Relaxed structures from a DFT study of As at the coincidence interface of Mo(001) with TiN(001)

They can include metastable forms and reference structures, such as a clean host or a free molecule. Learned potentials proposed many of the starting structures, and made any amorphous part.

A slab (AsMo73N36Ti36), relaxed in r2SCAN with the first 26 atoms held:
146
Lattice="6.3013 6.3013 0 -6.3013 6.3013 0 0 0 35.49" pbc="T T F"
Ti 0.128 2.231 12.841
N -2.032 6.373 12.768
Ti 2.118 4.221 12.874
Ti 0.077 6.375 12.884
Ti -2.03 8.482 12.884
Ti 2.101 8.51 12.869
Ti 0.106 10.506 12.869
Ti -2.035 4.213 12.968
N -4.114 4.291 12.956
N 0.045 4.298 12.969
N 4.235 4.281 12.975
N 2.178 6.338 12.975
Ti -4.191 6.37 12.968
Ti 4.269 6.372 12.971
N 0.043 8.448 12.971
N -4.107 8.45 12.969
N 0.029 0.049 13.082
N -2.054 2.132 13.082
Mo -3.588 4.816 15.112
Mo -0.289 4.812 15.117
Mo 2.977 5.08 15.126
Mo -3.592 8.115 15.117
Mo -0.277 8.128 15.126
Mo -0.518 1.585 15.201
Mo 3.044 7.966 15.172
Mo -0.438 11.449 15.172
N 0.052 2.156 6.526
N -2.043 4.259 6.495
N 2.16 4.264 6.509
N -4.146 6.362 6.495
N 0.057 6.362 6.498
N 4.257 6.362 6.512
N -2.044 8.463 6.498
N 2.162 8.458 6.517
N 0.053 10.567 6.517
Ti 0.056 0.059 6.684
Ti -2.045 2.161 6.684
Ti 2.157 2.158 6.675
Ti -4.143 4.262 6.677
Ti 0.055 4.262 6.675
Ti 4.256 4.261 6.678
Ti -2.045 6.361 6.652
Ti 2.158 6.36 6.679
Ti 0.055 8.46 6.673
N -2.045 6.361 8.646
N 0.056 0.06 8.691
N -2.043 2.16 8.691
Ti 0.06 2.164 8.718
N 2.158 2.157 8.674
N -4.142 4.264 8.68
Ti -2.045 4.257 8.668
N 0.053 4.262 8.674
Ti 2.15 4.254 8.69
N 4.258 4.261 8.679
Ti -4.149 6.361 8.668
Ti 0.061 6.362 8.676
N 2.157 6.363 8.679
Ti 4.259 6.363 8.691
Ti -2.043 8.465 8.676
N 0.055 8.46 8.669
Ti 2.151 8.468 8.702
Ti 0.062 10.557 8.701
Ti 0.039 0.058 10.831
Ti -2.046 2.143 10.833
N 0.057 2.162 10.809
N -2.044 4.249 10.831
Ti -4.121 4.285 10.79
Ti 0.038 4.279 10.782
N 2.156 4.259 10.807
Ti 4.254 4.294 10.809
Ti -2.057 6.348 10.798
N -4.156 6.362 10.831
N 0.064 6.363 10.81
Ti 2.19 6.358 10.808
Ti -4.126 8.443 10.782
N -2.042 8.47 10.81
Ti 0.047 8.452 10.769
N 2.159 8.463 10.813
N 0.058 10.563 10.813
N 4.263 6.367 10.853
Mo 1.241 3.347 16.613
Mo -1.914 6.491 16.562
Mo 1.223 6.499 16.61
Mo -1.906 9.627 16.607
Mo 1.232 9.637 16.621
Mo -1.91 3.365 16.651
Mo -5.041 6.496 16.651
Mo 4.383 6.487 16.805
Mo -3.481 4.926 18.235
Mo -0.337 4.93 18.227
Mo 2.801 4.906 18.233
Mo -3.476 8.068 18.227
Mo -0.343 8.061 18.236
Mo 2.797 8.078 18.245
Mo -0.327 11.202 18.248
Mo -0.325 1.779 18.257
Mo 1.239 3.343 19.79
Mo -1.912 3.352 19.8
Mo -5.056 6.493 19.797
Mo -1.912 6.495 19.764
Mo 1.231 6.491 19.792
Mo -1.915 9.636 19.783
Mo 1.237 9.644 19.8
Mo 4.389 6.492 19.851
Mo -0.34 1.769 21.389
Mo -3.487 4.918 21.385
Mo -0.34 4.923 21.378
Mo 2.811 4.915 21.386
Mo -3.485 8.067 21.379
Mo -0.339 8.067 21.408
Mo 2.812 8.069 21.38
Mo -0.338 11.214 21.388
Mo 1.237 3.345 22.945
Mo -5.065 6.489 22.946
Mo -1.914 6.494 22.939
Mo -1.914 9.643 22.945
Mo -1.92 3.343 22.954
Mo 1.233 6.499 22.972
Mo 4.383 6.491 22.97
Mo 1.231 9.637 22.973
Mo -0.356 1.768 24.525
Mo -3.492 4.904 24.509
Mo -0.346 4.929 24.515
Mo 2.806 4.93 24.508
Mo -3.469 8.068 24.515
Mo 2.809 8.068 24.5
Mo -0.347 11.207 24.515
Mo -0.329 8.066 24.58
Mo -1.925 3.332 26.149
Mo 1.234 3.345 26.076
Mo -5.069 6.488 26.076
Mo -1.947 6.456 26.094
Mo 1.266 6.468 26.142
Mo -1.945 9.68 26.095
Mo 1.267 9.668 26.142
Mo 4.376 6.504 26.15
As -0.394 8.067 27.514
Mo 2.983 8.068 27.537
Mo -0.269 1.773 27.634
Mo -0.295 4.824 27.606
Mo 2.752 4.824 27.593
Mo -3.543 5.005 27.597
Mo -0.291 11.317 27.606
Mo -3.572 8.064 27.676
Mo 1.229 3.354 28.987
Mo -5.064 6.485 28.985

A slab (AsMo74N36Ti36), relaxed in r2SCAN with the first 26 atoms held:
147
Lattice="6.3013 6.3013 0 -6.3013 6.3013 0 0 0 35.49" pbc="T T F"
Ti 0.128 2.231 12.841
N -2.032 6.373 12.768
Ti 2.118 4.221 12.874
Ti 0.077 6.375 12.884
Ti -2.03 8.482 12.884
Ti 2.101 8.51 12.869
Ti 0.106 10.506 12.869
Ti -2.035 4.213 12.968
N -4.114 4.291 12.956
N 0.045 4.298 12.969
N 4.235 4.281 12.975
N 2.178 6.338 12.975
Ti -4.191 6.37 12.968
Ti 4.269 6.372 12.971
N 0.043 8.448 12.971
N -4.107 8.45 12.969
N 0.029 0.049 13.082
N -2.054 2.132 13.082
Mo -3.588 4.816 15.112
Mo -0.289 4.812 15.117
Mo 2.977 5.08 15.126
Mo -3.592 8.115 15.117
Mo -0.277 8.128 15.126
Mo -0.518 1.585 15.201
Mo 3.044 7.966 15.172
Mo -0.438 11.449 15.172
As 0.044 2.148 4.778
N -2.056 4.267 6.527
N 2.168 4.271 6.542
N -4.138 6.35 6.527
N 4.245 6.349 6.538
N 0.055 6.359 6.498
N -2.046 8.461 6.498
N 2.16 8.456 6.518
N 0.051 10.565 6.519
Ti -2.101 2.155 6.609
Ti 0.05 4.313 6.612
Ti -6.25 6.303 6.61
Ti -4.094 8.455 6.611
N 0.052 2.156 6.695
Ti -4.138 4.267 6.68
Ti 4.246 4.264 6.682
Ti -2.051 6.355 6.657
Ti 2.161 6.351 6.682
Ti 0.051 8.456 6.684
N -2.047 6.358 8.648
N 0.055 0.056 8.671
N -2.048 2.159 8.67
Ti 0.053 2.158 8.732
N 2.158 2.157 8.657
Ti -2.038 4.247 8.67
Ti 2.139 4.243 8.693
N -4.142 4.263 8.68
N 0.053 4.262 8.657
N 4.255 4.261 8.68
Ti -4.158 6.367 8.67
Ti 0.059 6.362 8.685
N 2.156 6.36 8.68
Ti 4.266 6.37 8.689
Ti -2.043 8.464 8.684
N 0.056 8.462 8.675
Ti 2.153 8.467 8.712
Ti 0.061 10.558 8.712
Ti 0.037 0.059 10.848
Ti -2.044 2.141 10.85
N 0.056 2.16 10.795
N -2.044 4.247 10.835
Ti -4.118 4.287 10.791
Ti 0.035 4.282 10.797
N 2.155 4.258 10.81
Ti 4.253 4.297 10.81
Ti -2.058 6.347 10.799
N -4.158 6.362 10.834
N 0.065 6.362 10.813
Ti 2.192 6.356 10.809
Ti -4.124 8.441 10.797
Ti 0.042 8.448 10.754
N -2.044 8.471 10.813
N 2.159 8.463 10.815
N 0.058 10.564 10.815
N 4.263 6.368 10.855
Mo 1.241 3.348 16.616
Mo -1.914 6.491 16.563
Mo 1.223 6.499 16.614
Mo -1.907 9.628 16.611
Mo 1.231 9.637 16.626
Mo -1.91 3.366 16.652
Mo -5.04 6.496 16.652
Mo 4.382 6.487 16.804
Mo -3.482 4.925 18.235
Mo -0.34 4.931 18.23
Mo 2.8 4.907 18.233
Mo -3.476 8.068 18.232
Mo -0.345 8.062 18.228
Mo 2.793 8.079 18.248
Mo -0.326 1.78 18.259
Mo -0.328 11.201 18.251
Mo 1.238 3.345 19.794
Mo -1.913 3.353 19.804
Mo -5.056 6.493 19.8
Mo -1.914 6.496 19.769
Mo 1.23 6.492 19.797
Mo -1.917 9.638 19.788
Mo 1.236 9.644 19.807
Mo 4.388 6.493 19.854
Mo -0.338 1.77 21.393
Mo -3.488 4.919 21.383
Mo -0.339 4.921 21.381
Mo 2.809 4.917 21.385
Mo -3.488 8.069 21.384
Mo -0.343 8.069 21.376
Mo 2.812 8.07 21.385
Mo -0.338 11.219 21.391
Mo 1.236 3.346 22.943
Mo -5.067 6.493 22.945
Mo -1.916 3.343 22.96
Mo -1.914 6.494 22.95
Mo 1.237 6.498 22.977
Mo 4.386 6.494 22.976
Mo -1.915 9.646 22.955
Mo 1.235 9.642 22.98
Mo -0.361 1.77 24.529
Mo -3.487 4.904 24.529
Mo -0.344 4.937 24.527
Mo 2.811 4.933 24.526
Mo -3.467 8.068 24.529
Mo -0.331 8.069 24.511
Mo 2.799 8.07 24.512
Mo -0.342 11.204 24.528
Mo -1.937 3.335 26.143
Mo 1.236 3.355 26.066
Mo -5.066 6.483 26.066
Mo -1.896 6.504 26.14
Mo 4.363 6.504 26.144
Mo -1.893 9.635 26.138
Mo 1.234 6.513 26.177
Mo 1.235 9.628 26.179
Mo -0.47 8.068 27.527
Mo 2.927 8.069 27.525
Mo -0.25 1.773 27.65
Mo -0.273 4.831 27.593
Mo 2.74 4.817 27.595
Mo -3.558 5.014 27.596
Mo -3.576 8.069 27.649
Mo -0.272 11.317 27.596
Mo 1.233 3.361 28.992
Mo -5.065 6.481 28.991

A slab (AsMo74N36Ti36), relaxed in r2SCAN with the first 26 atoms held:
147
Lattice="6.3013 6.3013 0 -6.3013 6.3013 0 0 0 35.49" pbc="T T F"
Ti 0.128 2.231 12.841
N -2.032 6.373 12.768
Ti 2.118 4.221 12.874
Ti 0.077 6.375 12.884
Ti -2.03 8.482 12.884
Ti 2.101 8.51 12.869
Ti 0.106 10.506 12.869
Ti -2.035 4.213 12.968
N -4.114 4.291 12.956
N 0.045 4.298 12.969
N 4.235 4.281 12.975
N 2.178 6.338 12.975
Ti -4.191 6.37 12.968
Ti 4.269 6.372 12.971
N 0.043 8.448 12.971
N -4.107 8.45 12.969
N 0.029 0.049 13.082
N -2.054 2.132 13.082
Mo -3.588 4.816 15.112
Mo -0.289 4.812 15.117
Mo 2.977 5.08 15.126
Mo -3.592 8.115 15.117
Mo -0.277 8.128 15.126
Mo -0.518 1.585 15.201
Mo 3.044 7.966 15.172
Mo -0.438 11.449 15.172
As 4.271 6.375 4.769
N -2.042 4.26 6.493
N 2.152 4.256 6.536
N -4.146 6.364 6.493
N 0.059 6.363 6.497
N -2.042 8.465 6.497
N 2.153 8.47 6.546
N 0.064 10.558 6.546
Ti -2.043 2.219 6.608
N 0.064 2.168 6.555
Ti -6.188 6.363 6.608
Ti 2.102 6.362 6.612
Ti -2.044 10.507 6.611
Ti 2.152 2.166 6.677
Ti -4.148 4.258 6.678
Ti 0.063 4.257 6.677
Ti -2.042 6.363 6.667
N 4.259 6.363 6.685
Ti 0.063 8.467 6.675
N 0.058 0.061 8.668
N -2.043 2.162 8.668
Ti 0.049 2.153 8.708
N 2.156 2.161 8.676
N -4.143 4.262 8.681
Ti -2.045 4.26 8.68
N 0.057 4.261 8.676
Ti 2.164 4.267 8.686
N 4.26 4.26 8.658
Ti -4.144 6.361 8.68
N -2.043 6.362 8.657
Ti 0.059 6.363 8.687
N 2.157 6.364 8.659
Ti 4.259 6.363 8.71
Ti -2.042 8.465 8.687
N 0.059 8.464 8.67
Ti 2.165 8.458 8.695
Ti 0.052 10.57 8.695
Ti 0.041 0.058 10.849
N 0.056 2.16 10.81
N -2.043 4.247 10.831
Ti -4.12 4.285 10.79
Ti 0.039 4.279 10.783
N 2.157 4.261 10.81
Ti 4.254 4.292 10.824
Ti -2.056 6.35 10.786
N -4.158 6.362 10.831
N 0.067 6.364 10.811
Ti 2.188 6.358 10.824
N 4.264 6.368 10.836
Ti -4.126 8.444 10.783
N -2.042 8.473 10.811
Ti 0.047 8.453 10.772
N 2.161 8.462 10.815
N 0.057 10.567 10.815
Ti -2.045 2.145 10.85
Mo 1.241 3.346 16.614
Mo -1.913 6.491 16.563
Mo 1.223 6.498 16.614
Mo -1.907 9.628 16.611
Mo 1.232 9.637 16.625
Mo -1.91 3.365 16.652
Mo -5.04 6.495 16.651
Mo 4.383 6.487 16.805
Mo -3.482 4.923 18.233
Mo -0.339 4.93 18.229
Mo 2.8 4.906 18.232
Mo -3.476 8.067 18.231
Mo -0.344 8.06 18.227
Mo 2.794 8.077 18.246
Mo -0.328 11.2 18.249
Mo -0.326 1.778 18.257
Mo 1.238 3.343 19.793
Mo -1.912 3.351 19.804
Mo -5.056 6.491 19.8
Mo -1.914 6.493 19.768
Mo 1.23 6.49 19.797
Mo -1.916 9.635 19.788
Mo 1.236 9.642 19.806
Mo 4.389 6.491 19.854
Mo -0.337 1.767 21.392
Mo -3.488 4.917 21.381
Mo -0.338 4.918 21.379
Mo 2.81 4.914 21.384
Mo -3.487 8.067 21.383
Mo -0.342 8.066 21.374
Mo 2.813 8.068 21.383
Mo -0.337 11.216 21.39
Mo 1.237 3.343 22.942
Mo -5.066 6.49 22.944
Mo -1.913 6.491 22.949
Mo -1.915 3.34 22.959
Mo 1.238 6.495 22.977
Mo 4.387 6.491 22.975
Mo -1.914 9.643 22.954
Mo 1.236 9.639 22.979
Mo -0.36 1.767 24.527
Mo -3.486 4.901 24.527
Mo -0.343 4.933 24.526
Mo 2.812 4.929 24.524
Mo -3.466 8.065 24.527
Mo -0.33 8.065 24.51
Mo 2.8 8.067 24.511
Mo -0.341 11.201 24.527
Mo -1.936 3.332 26.142
Mo 1.237 3.351 26.065
Mo -5.065 6.479 26.065
Mo -1.895 6.5 26.139
Mo 4.364 6.501 26.143
Mo -1.892 9.631 26.137
Mo 1.235 6.509 26.176
Mo 1.236 9.624 26.178
Mo -0.469 8.065 27.526
Mo 2.928 8.066 27.523
Mo -0.249 1.769 27.648
Mo -0.272 4.826 27.593
Mo 2.741 4.813 27.594
Mo -3.557 5.01 27.594
Mo -3.575 8.065 27.647
Mo -0.27 11.314 27.595
Mo 1.234 3.357 28.991
Mo -5.064 6.477 28.989
